Ge in place of one Si atom 5.4 Å below the Si-terminated C49-TiSi2(021) surface, axes a < c < b / rev-vdW-DF2 (remark: the real surface would probably be partly covered by its own adatoms) / Δz of Ge from the topmost clean-surface atoms (positive outward) -5.44 angstrom / off-site relaxation distance of germanium 0.03 angstrom / minimum Ge–Si interatomic distance 2.44 angstrom / minimum Ge–Ti interatomic distance 2.59 angstrom / Bader charge of the germanium atom -0.79 e / max. host atom displacement 0.08 angstrom